- isolated slab with 6 metal-atom layers built from bulk non-polar Pbcn HfO2 in the (100) orientation, indices based on a 4.9 × 5.7 × 5.2 Å unit cell, +3% in-plane biaxial strain, no adsorbates: LDA on r2SCAN+rVV10 geometries (remark: not checked against measurements) surface energy (mean of both faces, relative to the equally strained crystal) 1.83 J/m², energy relative to the bulk monoclinic (P21/c) phase without strain 841.9 meV per cation, energy of the equally strained crystal that it was cut from relative to the bulk monoclinic (P21/c) phase without strain 242.5 meV per cation, magnitude of the difference between its faces' vacuum levels 0.00 eV